formula & symmetry & system & method & remark & result \\
\hline
MoP & P6̄m2 & Rh impurity, rich limits from the elemental reference phases or the onset of spontaneous vacancy formation, neglecting secondary compound phases & optB86b-vdW on r2SCAN geometries & the same calculation in r2SCAN missed its lab check & activation energy for Mo-vacancy-mediated diffusion at equilibrium under Mo-rich conditions, referenced to the most stable site 5.81 eV; equilibrium activation energy for diffusion by the Mo vacancy mechanism, relative to its most stable site (P-rich limit) 4.44 eV \\
MoSi₂ & I4/mmm & Nb impurity, rich limits from the elemental reference phases or the onset of spontaneous vacancy formation, neglecting secondary compound phases & optB86b-vdW on r2SCAN geometries & the same calculation in r2SCAN missed its lab check; may not be converged with the cell's size; this route is in doubt & activation energy for Mo-vacancy-mediated diffusion at equilibrium under Mo-rich conditions, referenced to the most stable site 9.56 eV; equilibrium activation energy for diffusion by the Mo vacancy mechanism, relative to its most stable site (Si-rich limit) 8.18 eV \\